| Crystal | Symmetry | Case | Method | Remark | Result |
|---|---|---|---|---|---|
| orthorhombic Hf0.5Zr0.5O2 slab between the (111) surfaces of two TiN electrodes, with a further 5.6 O atoms per square nanometre | - | N atom (bonded to 5 Ti at 1.98 to 2.12 Å; 2.2 Å from the defect's centre; 1.0 Å into the electrode from the electrode's outer plane that the polarization points towards) at a Ti vacancy (2.3 Å into the electrode from the electrode's outer plane that the polarization points towards) in a stack | LAK ΔSCF on r2SCAN geometries | atoms' shifts narrowly missed their lab check; one small model of the interface; the oxide has a head-to-head domain wall | N 1s binding energy shift with respect to the same atom without the defect -0.64 eV |
| 4H-SiC | - | Al-C pair (Al_{Si}–C_{i}), energetically preferred configuration in each charge state | DD-r2SCAN | its two charges lie on unlike sites or axes; not checked against measurements | donor level (0/+1) above Ev 1.58 eV; pressure dependence of the (+1/0) level above EV, d(ET − EV)/dP 0 meV/GPa; ∂(E_CBM − ε(+1/0))/∂P 3 meV/GPa |
| hexagonal TaN | P-6m2 | substitutional Zn on the Ta site (Zn_{Ta}), rich limits from the elemental reference phases or the onset of spontaneous vacancy formation, neglecting secondary compound phases | RPBE on r2SCAN geometries | not checked against measurements | defect formation energy of dissolved Zn, Ta-rich chemical potentials, bulk Zn reference 3.83 eV; defect formation energy of dissolved Zn, N-rich chemical potentials, bulk Zn reference 1.94 eV |
| wurtzite ZnO | P63mc | C on O's site, net spin 2 μB at charge 0 and 1 μB at charge -1 | r2SCAN + one-dimensional multiphonon theory with HSE06 coupling | the carrier changes its orbital on the way; one charge would lose its carrier to a band; such values missed their lab check badly, and real capture can be far faster | direct multiphonon-emission cross section for conduction-band electron capture at 300 K, q = 0 4.5e-20 cm² |
| Ti diffusion along the coincidence interface of Cu(111) with two sheets of graphene | - | supercell with 12:13 surface unit cells, rotation angle 16.1°, in-plane strains in graphene of -1.5% and -1.5% | RPBE+D4 | the same calculation in r2SCAN missed its lab check; an idealized interface; its electronic state is unsure; its dispersion energy is unsure | energy difference between substitutional Ti and the most stable state of Ti there 0.00 eV; relative stability of the Ti interstitial/interstitialcy (energy above the lowest-energy Ti state there) 1.24 eV |
| fluorinated monoclinic HfO2(-111), with 18.3 F per nm² | - | etch step HBr(g) → Br (on 1 Hf) + H (on 1 O), with the surface's Hf-F and Hf-F formed, and O-Hf and Hf-F parted (HBr splitting its H-Br bond, starting over Hf and O), 1.31 nm² cell | r2SCAN+rVV10 | the saddle covers only a later part of the step; the surface is metastable, as it has a lower form | Br-H separation at the saddle point (bond broken in the reaction) 1.71 Å; ν_imag of the transition state (lower bound) 484 1/cm |
| Sn_3 cluster on TiN(111) with O at 100% of the next-layer N sites | - | minimum-energy piled-up or vertical arrangement | r2SCAN+rVV10 | an idealized termination | minimum intra-cluster Sn-Sn bond length 2.72 Å; shortest adsorbate–O(surface) distance 2.18 Å; net atomic charge summed over the cluster, Bader method 1.46 e; sum of the Hirshfeld spin moments of the cluster atoms 0.0 μB; adhesion energy relative to the free cluster frozen in its supported geometry (positive = bound) 1.60 eV |
| regular Sn-O bond near the interface of amorphous SiO2 on rutile SnO2(101) | - | 0.8 Å into the rutile SnO2 from interface 1, total charge 0, reaction: Sn-O + H2 → Sn-H + H-O | RPBE | one path at one site in one model; the bonds that change differ from those named; not checked against measurements | barrier for the forward reaction 0.51 eV; ETS − EFS 1.57 eV; energy difference between final and initial states, E_f − Ei -1.06 eV |
| low quartz (SiO2) | - | substitutional Hg on the Si site (Hg_{Si}), charge +1, spin 3/2, about C1 symmetry, nucleus: Si with 4 O at 1.60 to 1.67 Å, 1.67 Å from the atom with the most spin | DD-PBE0 on HSE06 geometries | a lower, rearranged state exists; the ground state is unsure | Voronoi spin population of the atom -0.001 electrons |
| reaction Rh(C2H4)2(acac)* → Rh(C2H4)(acac)* + C2H4* on Rh(111) precovered with 10.2 O per nm² | - | 1.57 nm² cell, acac: acetylacetonate | harmonic transition-state theory on rev-vdW-DF2 | this method missed its lab check on clean surfaces' barriers; any barrier to entering the layer is left out; may be too fast, as any rise to the separated fragments isn't counted | log₁₀ of the reaction probability per gas-surface collision at 300 °C, without blocking by the layer -0.1 |
| hydroxyl-terminated α-Al2O3(0001) at a bridging OH coverage of 15.3 nm⁻² | - | surface O atom (bonded to H and Al, and to Al of the adsorbate; donating an H bond to O; 0.2 Å above the adsorbate-free surface's top heavy atom) beside the adsorbed product of the step O-AlMe2* + O → O-AlMe(CH2)* + OH (earlier: AlMe3 monomer binds at O-H and loses Me as CH4), adsorption density 0.73 nm⁻² | PBEsol ΔSCF on r2SCAN+rVV10 geometries | its lab check passed, but had no case like this; the product may have lower forms | O 1s binding energy (referenced to the vacuum level of the adsorbate-free surface, calibrated to one measured line) 536.14 eV; ΔBE(O 1s) vs. the substrate peak 1.80 eV |
| wurtzite GaN | P63mc | Mn on Ga's site next to Si on Ga's site, charge +1, spin 2, about Cs symmetry, nucleus: Mn with 4 N at 1.94 to 2.09 Å, part of the defect and with the most spin | DD-PBE0 on HSE06 geometries | not checked against measurements | ⁵⁵Mn quadrupole coupling constant CQ 46.4 MHz |
| a Si vacancy near the interface of nitrided SiO2 on the polar faces of 4H-SiC | - | 0.6 Å into the 4H-SiC from interface 1, the Si face, (0001), of 4H-SiC against nitrided SiO2, at a site bonded to 3 C + 1 N, Fermi level at the VBM of 4H-SiC, against Si | r²SCAN | one site in one model; not checked against measurements | E_f (q = -2) 10.59 eV; E_f (q = -3) 13.19 eV; E_f (q = -4) 16.13 eV |
| tetragonal Al3Hf | I4/mmm | freestanding (112) thin film (t = 0.7 nm), Al3Ti-type (D0₂₂), 3 atomic layers, at 300 K, current direction [1-10] | PBEsol on rescaled r2SCAN geometries | not checked against measurements | ballistic conductance per width G/W at -0.2 eV relative to the Fermi level 4.59 G₀/nm; ballistic conductance per width G/W at -0.1 eV relative to the Fermi level 4.70 G₀/nm; ballistic conductance per width G/W at +0.1 eV relative to the Fermi level 4.16 G₀/nm; ballistic conductance per width G/W at +0.2 eV relative to the Fermi level 3.58 G₀/nm |
| first reaction intermediate formed when HF breaks the Si-Ge bond of Si(GeH3)(OH)F-GeH3 (a model cluster for SiGe) in water | - | 3 further explicit waters, etchant at 1 mol/L, associative path; at this point: adduct | ωB97M-V/SMD//B3LYP-D4 | - | Wiberg bond order between the central Si and the leaving Ge 0.90; partial charge on the central Si from IAO population analysis 1.25 e; partial charge on the leaving germanium from intrinsic atomic orbital analysis 0.15 e |
| gas-phase protolysis Si(CH3)3(N(CH3)2) + CH3C(O)OH → Si(CH3)3(OC(CH3)(O)) + HN(CH3)2 | - | - | ωB97M-V//ωB97X-D3(BJ) | this method missed its lab check on activation energies | ΔH‡ (298 K, singlet path, vs. separated reactants) 8.0 kJ mol⁻¹ |